{"formula": "Pb2SbVO6", "sg": "Amm2", "xc": "GGA-PBE", "remark": "doubtful: it includes the strain energy of another functional's geometry", "E_form [eV per atom]": -1.4}
{"formula": "GeTiO4", "sg": "Cmmm", "case": "in the GeSiO4 lattice", "xc": "GGA-PBE", "mean nearest-neighbour distance [Å]": 1.849, "mean distance between the titanium site and the 6 closest atoms [Å]": 1.885}